Computed values

r2SCAN+rVV10 gives one H2 molecule on free-standing pristine monolayer InSe (remark: r2SCAN+rVV10 missed its lab check on the few such cases measured) an ETS − E_sheet − E_gas for permeation of 1.70 eV, a physical adsorption energy (negative = energetically favorable) of -0.032 eV, an energy in the potential well inside the pore with respect to the isolated gas species of 0.54 eV, a permeation barrier height E(TS) − E(physisorbed) of 1.73 eV and a barrier height from the potential well within the aperture to the top of the permeation energy profile of 1.15 eV.
HSE06-D3(BJ) on r2SCAN+rVV10 geometries gives one Ne atom on free-standing graphene with a six-atom hole (one ring) (remark: r2SCAN+rVV10 missed its lab check on the few such cases measured; partly strain, at r2SCAN+rVV10's lattice constant) an ETS − E_sheet − E_gas for permeation of 0.109 eV and a permeation barrier height E(TS) − E(physisorbed) of 0.152 eV.
HSE06-D3(BJ) on r2SCAN+rVV10 geometries gives a single H2O molecule on suspended graphene with a one-ring hexavacancy whose 6 edge carbons are substituted by oxygen (remark: r2SCAN+rVV10 missed its lab check on the few such cases measured; partly strain, at r2SCAN+rVV10's lattice constant; only a gas that has settled in a well meets a barrier) an ETS − E_sheet − E_gas for permeation of -0.005 eV.
r2SCAN+rVV10 predicts that one H2S molecule on suspended single-layer h-BN with a tetravacancy (one N plus its three neighbors) whose 6 edge atoms are substituted with O (remark: r2SCAN+rVV10 missed its lab check on the few such cases measured) has an ETS − E_sheet − E_gas for permeation of 2.22 eV, a physical adsorption energy (negative = energetically favorable) of -0.340 eV and a permeation barrier height E(TS) − E(physisorbed) of 2.55 eV.